First-principles data

Task: estimate the r2SCAN meta-GGA result for tetragonal CuMg4Zn12Be2AlTe20 (#82).
Answer: volume 28.8 Å³ per atom

Task: estimate the r²SCAN+rVV10 result for cubic Cs4HfSeS3 (#218).
Answer: hole self-trapping energy 0.35 eV and depth of the self-trapped hole's level 0.97 eV

Q: What does r²SCAN+rVV10 give for chalcopyrite magnesium germanium arsenide?
A: The density is 4.20 g/cm³ and the cohesive energy is 3.35 eV/atom.

Q: What does r2SCAN meta-GGA give for MoReB (Fmmm)?
A: The volume is 11.8 Å³ per atom.

Task: estimate the G0W0 from r²SCAN result for tetragonal lithium orthovanadate (Li3VO4) (#121).
Answer: theoretical least direct gap by G0W0 with spin-orbit coupling 7.00 eV and theoretical excess of the least direct gap over the band gap by G0W0 with spin-orbit coupling 0.09 eV

Task: estimate the r²SCAN+rVV10 result for rhombohedral Mg18GeSe6S13 (#148).
Answer: net magnetic moment 0.00 μB per atom

Task: estimate the r²SCAN+rVV10 result for orthorhombic NaSb2Te2 (#71).
Answer: shear modulus 21 GPa and Young's modulus 54 GPa

Task: estimate the HSE06 hybrid DFT result for orthorhombic sodium calcium phosphate (NaCaPO4) (#62).
Answer: theoretical least direct gap 6.58 eV